Simulation summary

When the Zr-Fe-Ga-Sn compound Zr6FeGaSn (P-6, hexagonal) is calculated with DFT (LDA) (remark: doubtful: it includes the strain energy of another functional's geometry), the energy of mixing from Zr6FeGa2 and Zr6FeSn2 in the P-62m structure is 1.792 meV/atom.